First-principles data

Crystal  Case  Functional  Remark  Result
clean (0001) facet of Ru  tetrakis(dimethylamido)hafnium adsorbed on a full inhibitor layer of hexamethyldisilazane (bound by SiMe3(NHSiMe3) → Si2C6H18N* + ½ H2; 1.9 per nm²), slab cell with a surface area of 1.57 nm²  transition-state theory on optB88-vdW//r2SCAN+rVV10  not checked against measurements; with estimated vibrations  base-10 logarithm of the rate constant for desorption of the intact molecule in s⁻¹ at 150 °C 10.5; base-10 logarithm of the rate constant for desorption of the intact molecule in s⁻¹ at 250 °C 12.2
amorphous SiO2 with 4.1×10¹⁴ OH/cm²  MoF6 adsorbed on a full inhibitor layer of bis(dimethylamino)dimethylsilane (bound by SiMe2(NMe2)2 + H* → SiC4H12N* + C2H7N; 2.1 per nm²), less one molecule per cell,, slab cell with a surface area of 1.45 nm²  transition-state theory on rev-vdW-DF2//r2SCAN+rVV10  not checked against measurements; its electronic state is in doubt; one patch of a glass that a learned potential made; the reference layer relaxed to a lower form; the slab has a lower form; with estimated vibrations  base-10 logarithm of the rate constant for desorption of the intact molecule in s⁻¹ at 250 °C 12.7
clean (110) facet of W  bis(diethylamino)silane adsorbed on a full inhibitor layer of (dimethylamino)trimethylsilane (bound by SiMe3(NMe2) → SiC5H14N* + ½ H2; 2.0 per nm²), slab cell with a surface area of 1.48 nm²  transition-state theory on optB88-vdW//r2SCAN+rVV10  not checked against measurements; it binds more strongly between the inhibitors; rates may be too high at low temperature; with estimated vibrations  base-10 logarithm of the rate constant for desorption of the intact molecule in s⁻¹ at 150 °C 10.2; base-10 logarithm of the rate constant for desorption of the intact molecule in s⁻¹ at 250 °C 11.9; base-10 logarithm of the rate constant for desorption of the intact molecule in s⁻¹ at 350 °C 13.0
clean TiN(100)  tricarbonyl(cycloheptatriene)molybdenum adsorbed on a full inhibitor layer of butanethiol (bound by BuSH → C4H9S* + ½ H2; 5.6 per nm²), slab cell with a surface area of 1.78 nm²  transition-state theory on optB88-vdW//r2SCAN+rVV10  not checked against measurements; its electronic state is in doubt; the reference layer relaxed to a lower form; with estimated vibrations  base-10 logarithm of the rate constant for desorption of the intact molecule in s⁻¹ at 150 °C 12.2
β-Si3N4(0001) with 6.0 OH/nm² and 6.0 NH/nm²  bis(ethylcyclopentadienyl)ruthenium adsorbed on a full inhibitor layer of bis(dimethylamino)dimethylsilane (bound by SiMe2(NMe2)2 + H* → SiC4H12N* + C2H7N; 2.0 per nm²), slab cell with a surface area of 1.50 nm²  transition-state theory on HSE06-D3(BJ)//r2SCAN+rVV10  not checked against measurements; the slab has a lower form; with estimated vibrations  base-10 logarithm of the rate constant for desorption of the intact molecule in s⁻¹ at 150 °C 11.6; base-10 logarithm of the rate constant for desorption of the intact molecule in s⁻¹ at 250 °C 12.9
amorphous Al2O3 with 7.2 OH per nm²  tricarbonyl(trimethylenemethane)ruthenium adsorbed on a full inhibitor layer of acetylacetone (enol) (bound by Hacac + OH* → C5H7O2* + H2O; 3.6 per nm²), less one molecule per cell,, 1.11 nm² cell  transition-state theory on optB88-vdW//r2SCAN+rVV10  not checked against measurements; one patch of a glass that a learned potential made; the slab has a lower form; with estimated vibrations  base-10 logarithm of the rate constant for desorption of the intact molecule in s⁻¹ at 150 °C 11.7; base-10 logarithm of the rate constant for desorption of the intact molecule in s⁻¹ at 250 °C 12.8
silicon (100) surface, 2×1 dimer reconstruction, with one chlorine atom on each dimer atom  MoO2Cl2 adsorbed, slab cell with a surface area of 1.18 nm²  transition-state theory on optB88-vdW//r2SCAN+rVV10  not checked against measurements  base-10 logarithm of the rate constant for desorption of the intact molecule in s⁻¹ at 150 °C 12.9